First-principles data

Compound	Case	Theory	Remark	Relaxation volume in charge state 0 [Å³]	Rate of change of formation energy with (001) in-plane biaxial tensile strain at charge 0 [meV/%]	dE_f/dε (uniaxial stress ∥ [100], tensile ε > 0, q = 0) [meV/%]
sinoite (Si2N2O)	nearest-neighbor O_N–B_Si pair, most stable configuration of each charge state	HSE	not checked against measurements	-6.5	75	40